Simulation summary

| Formula | Symmetry | Theory | net magnetic moment μ [μ_B/atom] |
|---|---|---|---|
| ordered NpOI₀.₂₅Br₀.₇₅ | I4mm | rev-vdW-DF2 | 1.33 |
| CoNiCu₉Al | P3m1 | MS0 | 0.15 |